Simulation summary

r2SCAN gives BaNb<sub>2</sub>O<sub>3</sub>(PO<sub>4</sub>)<sub>2</sub> [Cm] a magnetic moment per atom of 0.00 μB per atom. r2SCAN predicts that AcPtP [P6<sub>3</sub>/mmc] has a heat of formation of -1.49 eV per atom. r²SCAN+D4 predicts that CuXeI [P2<sub>1</sub>/c] has a ρ of 4.79 g/cm³. r²SCAN, against HSE06's band edges predicts that interstitial H in SrCu2Se2 [Pnma] has a donor ionization energy of 1.11 eV, an acceptor ionisation energy (E<sub>A</sub> − E<sub>V</sub>) of 0.84 eV and a distance of the deepest charge transition level from the closer band edge of 0.68 eV. PBE predicts that CsLaOs<sub>4</sub>P<sub>4</sub> [P4/mmm] has a magnetic moment per atom of 0.00 μB per atom. r²SCAN+rVV10 gives Cs<sub>3</sub>BrCl<sub>2</sub> [P4/mmm] a ρ of 4.27 g/cm³, an energy above the convex hull of competing phases of 3 meV/atom and a cohesion energy of 3.32 eV per atom. r2SCAN predicts that GdScCBr [R3m] has a weighted surface energy γ̄ (Wulff shape) of 0.79 J/m2, a proportion of the equilibrium particle surface occupied by the dominant facet type of 32 %, a particle flatness (Wulff model) of 1.76, a crystal elongation from the Wulff construction of 1, an equilibrium morphology sphericity of 0.89 and a nanoparticle formation energy (size 5 nm) of -0.992 eV per atom. r2SCAN gives BaPtSi [P2<sub>1</sub>3] a magnetic moment per atom of 0.00 μB per atom. r2SCAN gives SrCaNi4 [R-3m] (remark: the magnetic order is undecided) a largest local moment of 0.25 μ_B, a volume magnetization μ<sub>0M</sub> of 0.08 T, an absolute DOS spin polarization at E<sub>F</sub> of 25 % and an energy of the lowest non-ferromagnetic order relative to the ferromagnetic state of 2 meV per magnetic atom. r²SCAN+rVV10 predicts that KAgCa2Cl6 [Pmc21] has a heat of formation of -2.27 eV per atom. PBE-D3 predicts that H-form Cd-GaPO<sub>4</sub> (ATO) has a magnitude of the NH<sub>3</sub> adsorption energy of 123 kJ mol⁻¹, a magnitude of the H<sub>2</sub>O adsorption energy of 68.8 kJ mol⁻¹, a ρ of 2.97 g/cm³ and a restricting pore diameter of 3.7 Å. PBEsol predicts that C: diamond with 3 C removed, in charge state −1, structure 61c89c has a relative energy (starting structure = 0) of -1.13 eV.